DFT results

Task: estimate the r2SCAN+rVV10 with HSE06 band edges result for substitutional antimony on the germanium site in Ag2HgGeTe2S2 (space group C2) (remark: further charges may be stable).
Answer: (1-/1+) transition level above the valence band 0.72 eV and (1-/1+) transition level below the conduction band 0.14 eV

Task: estimate the HSE06 result for a vacant silicon site in Pr5Si2O8(SeO3)3F (space group P-1) (crystallographic site 2i, (x, y, z) = (0.12, 0.72, 0.38)) (remark: 4f levels left out).
Answer: (4-/2-) transition level above the valence band 3.03 eV and (4-/2-) transition level below the conduction band 2.55 eV

Task: estimate the DD-RSH-CAM result for Li on Mg's site in LiMg2RuH7 (space group P63/mmc).
Answer: (1+/3+) transition level above the valence band 2.66 eV, (1+/3+) transition level below the conduction band 3.38 eV, (1-/1+) transition level above the valence band 3.28 eV and (1-/1+) transition level below the conduction band 2.77 eV

Task: estimate the PBE0 result for Mg on B's site next to N on B's site in h-BN (space group P63/mmc) (remark: Mg_B–N_B(-2) has rearranged away from the named sites; some electrons of Mg_B–N_B(-2) may be the host's own; the host may rearrange around Mg_B–N_B(-2)).
Answer: (2-/1-) double acceptor level above the valence band 5.44 eV